Simulation summary

Calculations on BaCuSn3 (space group I4mm) (-0.5% biaxial strain in the (100) plane) with MACE-MPA-0 (machine-learned potential) yield a lowest zone-center optical phonon frequency (negative if imaginary) of 58.05 cm-1.
With PBEsol, we obtain for ZnNa2GeCl6 (space group R3) a lowest zone-center optical phonon frequency (negative if imaginary) of 37.10 cm-1, a ⟨ε∞⟩ of 3.092, a polarization-averaged long-wavelength refractive index of 1.758 and a birefringence (ne − no) of -0.081.
With PBEsol, we obtain for AlGaPbS4 (space group P4/nbm) a lowest zone-center optical phonon frequency (negative if imaginary) of 27.75 cm-1.
Calculations on Zn3MgCd2S6 (space group P1) with PBEsol yield a lowest zone-center optical phonon frequency (negative if imaginary) of 52.98 cm-1, a ⟨ε∞⟩ of 5.808 and a polarization-averaged long-wavelength refractive index of 2.410.